Simulation summary

SiSn (space group Fmmm), -2.4% biaxial strain in the (010) plane / GGA-PBEsol / first-shell Sn bond distance (max.) 2.732 Å / lattice strain perpendicular to the (010) planes 2.170 %